DFT results

* the aqueous conversion of [Co(C2H4O7P2)(H2O)4]²⁻ (octahedral, quartet, ligand bound by 2 phosphoryl O, protonated at alcohol O) to [Co(C2H4O7P2)(H2O)3]²⁻ (trigonal bipyramidal, quartet, ligand bound by 2 phosphoryl O, protonated at alcohol O), balanced by liquid water; ligand, in any protonation state: 1-hydroxyethane-1,1-diphosphonate: r2SCAN-D4/SMD//B3LYP-D4 with no outer waters (remark: not checked against measurements) standard Gibbs energy change at 25 °C 12.4 kJ/mol
* a-In–Ga–Zn–O with cation ratio In:Ga:Zn = 1:4:1, In atom (bonded to 5 O at 2.03 to 2.35 Å), defect-free, melt-quenched sample 2: LAK on r2SCAN geometries (remark: such values missed their lab check, which had only other elements; a learned potential made the glass) quadrupole coupling C_Q of ¹¹⁵In -300 MHz
* OH/NH-terminated β-Si3N4(0001) with 6.0 OH nm⁻² and 6.0 NH nm⁻², Hf atom (in Cl3Hf; bonded to 3 Cl, and to O of the surface) of the adsorbed product of the step O-H* + HfCl4 → O-HfCl3* + HCl, surface coverage 0.67 nm⁻²: HSE06 ΔSCF on r2SCAN+rVV10 geometries (remark: its lab check passed, but had no case like this; the surface is metastable, as it has a lower form; its calibration, in a metal, may not carry over; the product may have lower forms; less sure, as electrons probably drifted into a level that the hole pulls down; less sure for a transition metal in a compound) core-level Hf 4f7/2 binding energy (from the vacuum level of the adsorbate-free surface, calibrated to one measured line) 23.42 eV
* AlCp adsorbed on Al/Ni-terminated NiAl(110): rev-vdW-DF2 (remark: this method missed its lab check on binding energies) harmonic free energy of adsorption at 10 Pa (200 °C) -1.11 eV, harmonic free energy of adsorption at 10 Pa (300 °C) -0.87 eV, harmonic free energy of adsorption at 10 Pa (400 °C) -0.63 eV
* TiO2 in its anatase form, (001) film clamped to the lattice of CaRuO3, space group I41/amd, the ideal anatase cell's axes a ≤ b: LDA (remark: the same calculation in r2SCAN+rVV10 missed its lab check; r2SCAN+rVV10 missed a lab check of how strain shifts anatase's soft mode) soft-mode frequency along a 226 cm-1, soft-mode frequency along b 226 cm-1, soft-mode frequency along c 352 cm-1, soft-mode share of the ionic permittivity along a 0.83, soft-mode share of the ionic permittivity along b 0.83, soft-mode share of the ionic permittivity along c 1
* NiSi(010) (clean surface, Pnma indexing, b = shortest axis), C atom (in C2F3O; bonded to O and C, and to Si and Ni of the surface) of reacted CF3COOH (split into OH (on Si) and C2F3O (on Ni and Si)), surface coverage 0.89 nm⁻²: RPBE ΔSCF on r2SCAN+rVV10 geometries (remark: its lab check passed, but had no case like this; the thin slab distorts; the surface is metastable, as it has a lower form; other products may be lower) core-level C 1s binding energy (from the Fermi level, calibrated to one measured line) 284.44 eV
* low-density non-crystalline InGaZnO4 (mass density 4.75 g/cm³), O atom (bonded to 1 In, 1 Ga and 1 Zn; 2.68 Å from the defect) at an O vacancy holding two H (charge 0; as two H on metals; the missing O was bonded to 2 In and 1 Zn; nearest metals In at 2.1 Å, In at 2.5 Å, Zn at 2.5 Å, Zn at 2.6 Å and Zn at 3.7 Å): r²SCAN (remark: not checked against measurements; a learned potential made the glass; with the core hole its sign may differ) initial-state O 1s binding-energy shift (relative to its element's mean in the defect-free film) 0.32 eV, initial-state O 1s binding-energy shift (relative to the same atom without the defect) 0.60 eV
* an isolated pair of neutral Cl and Cr atoms, lowest electronic state found, relative to the separate atoms: scalar-relativistic ωB97M-V (remark: not checked against measurements) interaction energy (0.2 Å apart) 7853.9 eV, interaction energy (0.25 Å apart) 5007.2 eV, interaction energy (0.3 Å apart) 3283.6 eV, interaction energy (0.35 Å apart) 2239.5 eV, interaction energy (0.4 Å apart) 1576.2 eV, interaction energy (0.45 Å apart) 1137.4 eV
* Ru(acac)3 adsorbed on bare Ru(0001), coverage 0.63 per nm², intact: r2SCAN+rVV10 (remark: partly dissociated, with a bond stretched by over 18%) shortest bond from adsorbate Ru to surface Ru 2.62 Å, shortest bond from adsorbate C to surface Ru 2.18 Å, shortest bond from adsorbate O to surface Ru 2.04 Å, shortest bond from adsorbate H to surface Ru 1.82 Å, largest change in Ru-O bond length on adsorption 1.515 Å, largest change in C-O bond length on adsorption 0.121 Å
* α-Al2O3 (space group R-3c), oxygen-site vacancy (V_O), charge -1, spin 1/2, about C1 symmetry, nucleus: O with 3 Al at 1.78 to 1.87 Å, 4.47 Å from the atom with the most spin: PBEsol on HSE06 geometries (remark: this charge is never the stable one) isotropic ¹⁷O hyperfine coupling a -92.8 MHz, axial ¹⁷O hyperfine coupling b (A∥ = a + 2b) -7.00 MHz, quadrupole coupling eQVzz/h of ¹⁷O 2.32 MHz, net spin on the atom (in its Voronoi cell) 0.056 electrons
* zb-Al0.75Sc0.25N supercell with Zn substituted at 6.25% of the cation positions and 2.08% of the N positions emptied to compensate, no applied stress, one SQS realization with cell contents Al33Sc12Zn3N47: HSE06 on r2SCAN+rVV10 geometries (remark: not checked against measurements) energy relative to the wurtzite phase 106.9 meV per formula unit
* aqueous [SbCl2(OH)4]⁻ ion, singlet with an octahedral ligand arrangement: B3LYP-D4/C-PCM with no outer waters shortest bond length from Sb to Cl 2.461 Å, longest bond length from Sb to Cl 2.488 Å, shortest bond length from Sb to hydroxide 1.990 Å, longest bond length from Sb to hydroxide 2.012 Å
* CsCl-type ZnRh, r2SCAN-relaxed structure: HSE06 + Boltzmann transport with a constant relaxation time (remark: the same calculation in r2SCAN missed its lab check on Hall coefficients for a constant mean free path) ordinary weak-field Hall coefficient at 295 K (negative if electron-like) 1.19 ×10⁻¹⁰ m³/C
* amorphous In-Zn oxide (In:Zn = 1:3), Zn atom (bonded to 4 O at 1.94 to 2.00 Å), defect-free, quenched sample 3: HSE06 on r2SCAN geometries (remark: such values missed their lab check; a learned potential made the glass) quadrupole coupling C_Q of ⁶⁷Zn 17.3 MHz
* hydroxylated α-quartz SiO2(0001) (9.7 geminal silanols/nm²), etch step (*O)2SiF2 + H2(g) → (*O)SiHF2 + *OH (H2 breaking the Si-O back bond), 1.44 nm² surface cell: RPBE//r2SCAN+rVV10 (remark: not checked against measurements) adsorption energy before reaction (negative if bound) 0.02 eV, reaction energy (from the separated reactants to the product) 1.23 eV, reaction energy (from the separated reactants to the product, at the best site found) 1.07 eV
* reaction Zr(N(CH3)2)(Cp)* → Zr(Cp)* + N(CH3)2* on Si-terminated ZrSi2(021) (axes c < a < b): rev-vdW-DF2 (remark: this method missed its lab check) activation barrier from the adsorbed reactant 0.30 eV
* zinc-blende SiGe, fluorine-vacancy pair (F_i–V_Si), ordered-alloy cell, N↑ − N↓ equivalent to 0 μB with defect charge +1 and 1 μB with defect charge 0: HSE (remark: the same atoms are lower as another defect; such values missed their lab check) emission width at 0 K (hole capture at charge 0) 0.09 eV
* an adlayer of Me-amd on Al/Rh-terminated RhAl(110), 1.01 nm² cell, Me-amd: N,N'-dimethylacetamidinate: RPBE//rev-vdW-DF2 (remark: not checked against measurements; a forced packing, past saturation) mean formation energy per adsorbate (4.9 per nm², against CH4(g), NH3(g) and H2(g)) 7.20 eV
* Al2SiO5 in non-crystalline form, reaction Al-O + HF → Al-F + H-O of one molecule with one Al-O bond, a single typical 1.75 Å bond between the attacked Al (bound to 4 O) and the leaving O (bound to 3 Al, angles to the bond 93° and 146°): transition-state theory on r2SCAN+rVV10 (remark: not checked against measurements; a learned potential made the glass; other bonds change too; rough, as the saddle's unstable mode wasn't resolved; a higher saddle may lie on the way; no tunnelling or back reaction) log10 of the prefactor in s⁻¹ (including the zero-point term, 25 °C) 13.1, log10 of the prefactor in s⁻¹ (including the zero-point term, 400 °C) 12.8, log10 of the prefactor in s⁻¹ (including the zero-point term, 900 °C) 12.8
* a-In–Ga–Zn–O with cation ratio In:Ga:Zn = 4:2:3, Zn atom (neighbours O at 1.87, 1.90, 1.96 and 2.28 Å; nearest metal Zn at 3.01 Å; 2.19 Å from the defect) at an O vacancy (charge +2; the missing O was bonded to 1 In, 1 Ga and 1 Zn; nearest metals Zn at 2.2 Å, In at 2.2 Å, Ga at 2.3 Å, Zn at 3.3 Å and In at 3.4 Å): r2SCAN ΔSCF (remark: not checked against measurements; a learned potential made the glass; without the cell's charged background, about 0.2 eV higher per unit of positive charge) core-level Zn 2p binding-energy shift (relative to its element's mean in the defect-free film) 0.34 eV
* SiC (space group P6_3mc), P_Si at a 30° Si-core Shockley partial on the (0001) basal plane, 4H polytype, Burgers vector 1/3⟨1-100⟩, line along ⟨11-20⟩, glide plane (0001), core structure: glide set, with its core atoms paired along the line, one defect per 12.3 Å of line: r²SCAN distance from P to its nearest atom (at the core, charge +1) 1.79 Å, Löwdin charge of P (at the core, charge +1) 0.93 e, distance of its best site from the core's centre (charge +1) 0.5 Å, excess Voronoi volume of its best site in the clean core (charge +1) 11.1 %
* H-passivated Si(100)-2×1 with each dimer atom bonded to one H, reaction Si-H* + MoOF4 → Si-F* + MoHOF3, at a gas pressure of 10 Pa, in a 1.18 nm² simulation cell: transition-state theory on optB88-vdW//r2SCAN+rVV10 (remark: r2SCAN+rVV10 missed its lab check on sticking probabilities; an electron probably moves on adsorption) log10 of the net rate per site in s⁻¹, ignoring competing reactions (150 °C) -3.7, log10 of the net rate per site in s⁻¹, ignoring competing reactions (250 °C) -2.9, log10 of the net rate per site in s⁻¹, ignoring competing reactions (350 °C) -2.4, log10 of the net rate per site in s⁻¹, ignoring competing reactions (450 °C) -1.9
* OH-covered m-HfO2(-111) with 2.3 nm⁻² on-top and 2.3 nm⁻² bridge-bonded OH, after one-for-one Cl-for-OH exchange of 1.5 OH nm⁻², 1.31 nm² surface cell: r2SCAN+rVV10 (remark: from a provisional projection) mean Cl-Hf ICOHP (added Cl bonded to 1 Hf) -3.54 eV, mean Cl-Hf bond order ICOBI (added Cl bonded to 1 Hf) 0.54
* gaseous MoCl(OMe), name: chloro(methoxo)molybdenum: ωB97X-D3(BJ) Hirshfeld charge on the Mo atom 0.50 e, Hirshfeld charge on the Cl atom -0.30 e, Hirshfeld charge on the methoxo ligand -0.20 e, Hirshfeld spin population on the Mo atom 3.74, Hirshfeld spin population on the Cl atom 0.13, Hirshfeld spin population on the methoxo ligand 0.13